r2SCAN predicts that Ga at infinite dilution in LiTbGe (P-62m, hexagonal) (remark: it replaces Ge) has a solute misfit volume of 2.6 Å³ per solute atom.
r2SCAN gives Sb at infinite dilution in dipalladium silicide (P-62m, hexagonal) (remark: it replaces Si) a solute misfit volume of 10.5 Å³ per solute atom.